* low-density amorphous structure of InGaZnO$_4$ at 5.53 grams per cubic centimetre, Zn atom (bonded to 5 O at 1.95 to 2.19 Å), quenched, defect-free, sample ID 2: DFT-r2SCAN (remark: such values missed their lab check; a learned potential made the glass) ⁶⁷Zn NMR quadrupolar coupling parameter C_Q -19.4 MHz, EFG tensor asymmetry 0.07